DFT results

We ran HSE06 on the phosphorus interstitial (P_i) in 4H-silicon carbide (4H polytype, charge state +1) (remark: from a small supercell, whose images affect the defect strongly) and found that its distance from P to C (the nearest C) is 1.75 Å, its stretching force constant between P and C (the nearest C) is 19.3 eV/Å², its distance from P to C (the 2nd nearest C) is 1.81 Å, its stretching force constant between P and C (the 2nd nearest C) is 14.3 eV/Å², its distance from P to Si (the nearest Si) is 2.01 Å and its stretching force constant between P and Si (the nearest Si) is 27.5 eV/Å².